KSn2Cl5 (I4/mcm) | HSE06 | theoretical band-gap energy: 3.90 eV
AlGa2P3 (P3m1) | HSE06@PBE | theoretical band-gap energy: 2.26 eV
α-GeTe | revPBE | theoretical band-gap energy: 0.69 eV [experimental value: optical gap = 0.8 eV (crystalline, approximate absorption edge, probably Burstein-shifted above the true gap)]
Mg2SSe (P3m1), uniaxial strain ε = +1% along [0001] | r2SCAN+D3(BJ) | theoretical band-gap energy: 3.54 eV
Ge5Si9 (R3m), +1% biaxial strain parallel to (10-10) | HSE03 | theoretical band-gap energy: 0.63 eV
SrMgNi4O8 (I-4m2), ferromagnetic order | AM05 | theoretical band-gap energy: 0.00 eV
Mg3ZnO4 (C2/m), under biaxial strain of -3.6% in the (001) plane, other dimensions fixed | WC | theoretical band-gap energy: 3.82 eV
InGaSeTe (Fmmm), +2.25% biaxial strain parallel to (001) | RPBE (remark: doubtful: the gap is so narrow that the bands may be crossed or inverted) | theoretical band-gap energy: 0.13 eV
RbCsAu6S4 (Cm) | HSE06@PBE | theoretical band-gap energy: 2.28 eV
TaSe2 (P63/mmc), using the TaS2 cell parameters | PBEsol | theoretical band-gap energy: 0.00 eV [experimental value: unstrained TaSe2 (phase not stated): band gap = 0 eV (a metal, no gap)]
CuAlC2O6 (R-3) | PBEsol | theoretical band-gap energy: 1.40 eV
BaSrZr2O6 (P4/mmm), +0.75% biaxial strain parallel to (001) | HSE06@PBE | theoretical band-gap energy: 5.07 eV
Si4C3Ge (Pm), under biaxial strain of +2% in the (001) plane, other dimensions fixed | PBEsol | theoretical band-gap energy: 0.00 eV
YPt2CdP (P4/nmm), using the YPt2InP cell parameters | LDA | theoretical band-gap energy: 0.00 eV
PbHgTe2 (R3m), under biaxial strain of +3.6% in the (0001) plane, other dimensions fixed | r2SCAN+D3(BJ) | theoretical band-gap energy: 0.30 eV
IrBi3 (Im-3) | HSEsol | theoretical band-gap energy: 0.00 eV
RuCoSi4 (R-3m), pressurized to 2 GPa | PBEsol | theoretical band-gap energy: 0.00 eV
LiAlO2 (Cmmm), on the lattice of LiGaO2 | HSE06@PBE | theoretical band-gap energy: 5.44 eV
MoO3, freestanding sheet, in-plane ε_xx = ε_yy = +2% | GLLB-SC | theoretical band-gap energy: 3.90 eV
SiC (P3m1), ε = +3% along [0001], all other strain components zero | GW (G0W0@PBE) | theoretical band-gap energy: 2.47 eV [experimental value: unstrained SiC (phase not stated): band gap = 2.86 eV (298 K, one of two polymorphs)]
AgCuCd2 (P4/mmm) | LDA | theoretical band-gap energy: 0.00 eV
Sc2Cd3SnO8 (Cm) | HSE06 | theoretical band-gap energy: 2.40 eV
GeSi3C3Sn (Pmm2), uniaxial strain ε = -1.5% along [100] | PBE | theoretical band-gap energy: 0.00 eV
Na2InBC2 (P-6m2) | PBEsol | theoretical band-gap energy: 0.00 eV
VIr2NbO8 (Imm2) | LDA (remark: doubtful: the gap is so narrow that the bands may be crossed or inverted) | theoretical band-gap energy: 0.14 eV
NiTe (P63/mmc), on the lattice of CrTe | HSE06 | theoretical band-gap energy: 0.00 eV
Ta2O5 (Pmm2), under biaxial strain of +3.6% in the (001) plane, other dimensions fixed | PW91 | theoretical band-gap energy: 1.72 eV [experimental value: unstrained Ta2O5 (phase not stated): band gap = 4.0 eV]
cubic perovskite CsPbBr3, uniaxial strain ε = +2.4% along [110] | GW (G0W0@PBEsol) | theoretical band-gap energy: 2.72 eV
La3LuO6 (Pm) | HSE06 | theoretical band-gap energy: 5.28 eV
Zn2SSe (P-4m2), under biaxial strain of +2% in the (001) plane, other dimensions fixed | HSE06@PBE | theoretical band-gap energy: 2.35 eV
Ba2TiSnO6 (Fm-3m), -1.2% biaxial strain parallel to (001) | r2SCANh | theoretical band-gap energy: 4.42 eV
zinc-blende GaSb (F-43m), +1.5% biaxial strain parallel to (001) | PW91 | theoretical band-gap energy: 0.00 eV [experimental value: unstrained GaSb (zincblende, F-43m): band gap = 0.75 eV (300 K)]